crystal & case & method & remark & shear DW energy (FK model) [eV/nm] & E_DW (tensile wall, FK model) [eV/nm] & Frenkel–Kontorova soliton width for a tensile wall [nm] \\
\hline
parallel WS2 bilayer whose stacking order changes from AbA BcB to AbA CaC as one layer slides over the other & under a normal load of 1 GPa, stacking sequence read from the bottom, uppercase = anion & DFT (LDA) & not checked against measurements & 1.302 & 2.063 & 5.26 \\
α-In2Se3/α-In2Se3 bilayer (top layer fourfold side down, bottom layer fourfold side up) undergoing interlayer translation from AcBbA BcCaB to AcBbA CaAbC & +1% in-plane biaxial strain, sites labeled bottom to top, uppercase for anions and lowercase for cations & rev-vdW-DF2 & not checked against measurements; a layer's own planes slip at some shifts, so it may keep its form only by symmetry; sensitive to the choice of valence shells & 0.651 & 1.167 & 6.00 \\
a parallel bilayer of H-MoTe2 sliding from AbA BcB to AbA CaC stacking & at +4% biaxial strain, sites lettered from the bottom, anions in capitals & optB86b-vdW & not checked against measurements; sensitive to the choice of valence shells & 0.859 & 1.401 & 4.41 \\
an antiparallel bilayer of SnSe2 sliding from AbC AcB to AbC BaC stacking & at +2% biaxial strain, sites lettered from the bottom, anions in capitals & rev-vdW-DF2 & not checked against measurements; sensitive to the choice of valence shells & 0.823 & 1.312 & 4.20 \\